α-cristobalite SiO2(101) with a single-silanol density of 4.9 nm⁻², band of the Hf-O stretch of OH bonded to Hf and Zn (one mode per cell) at the reacting site after the step Hf-O-H* + ZnEt2 → Hf-O-ZnEt* + C2H6 (earlier: HfCl4 binds at O-H and loses Cl as HCl, then H2O replaces the grafted group's Cl with OH, releasing HCl (three times)), 1.6 nm² per periodic cell / rev-vdW-DF2 (remark: the product may have lower forms) / average length of the stretching bonds: 1.988 Å
OH-terminated amorphous InGaZnO4 (6.9 OH nm⁻²), band of the antisymmetric C-H stretch of CH3 bonded to Si (the lower in wavenumber of 2 such; one mode per cell) at the reacting site after the step O-H* + O-SiMe2(NMe2)* → (O)2SiMe2* + HNMe2 (earlier: SiMe2(NMe2)2 binds at O-H and loses NMe2 as HNMe2), 1.2 nm² per periodic cell / rev-vdW-DF2 (remark: one small patch, and a learned potential made the glass; the product may have lower forms) / average length of the stretching bonds: 1.106 Å
bare Ru(0001), band of the antisymmetric N-C stretch of CH3 bonded to N (mixed with the rock of CH3 bonded to N; the lower in wavenumber of 2 such; 2 modes per cell) at the reacting site after the step Ta(NMe2)5 → Ta(NMe2)4* + NMe2*, 1.0 nm² cell / rev-vdW-DF2 (remark: the product may have lower forms) / average length of the stretching bonds: 1.472 Å